Compound	Space group	System	Method	Remark	r2SCAN activation energy for NH3 dissociation from the gas phase [eV]
hexagonal Sc2CSe	P6_3/mmc	(10-12) facet	r2SCAN	on (10−12), with the saddle 0.76 eV below the gas	0.00
TiFe14Co26Ni4Cu2Ga16Ge	Pm	(001) surface	r2SCAN	on the TiNi2Cu2Ga2Ge side of (001), with the saddle 0.23 eV below the gas	0.00